Calculated properties

According to HSE06 on r2SCAN geometries, a Ga atom (neighbours O at 1.81, 1.83, 1.86 and 1.96 Å; nearest metal Zn at 2.74 Å; 4.65 Å from the defect) at an O vacancy (charge +1; the missing O was bonded to 3 Ga; nearest metals Ga at 1.8 Å, Ga at 1.9 Å, Ga at 2.7 Å, Ga at 3.4 Å and Zn at 3.4 Å) in amorphous Ga-Zn-O with Ga:Zn = 2:1 (remark: not checked against measurements; a learned potential made the glass; this method's Ga and In couplings were 30 to 70% too small in two measured radicals; the isotropic part lacks core polarization; this form is never the stable one in HSE06) has an a$_{iso}$ for ⁶⁹Ga of 98.0 MHz, a ⁶⁹Ga principal hyperfine coupling (smallest in magnitude) of 95.0 MHz, an intermediate-magnitude principal value of the ⁶⁹Ga hyperfine tensor of 95.0 MHz and a ⁶⁹Ga hyperfine coupling A$_{zz}$ (largest-magnitude principal value) of 104 MHz.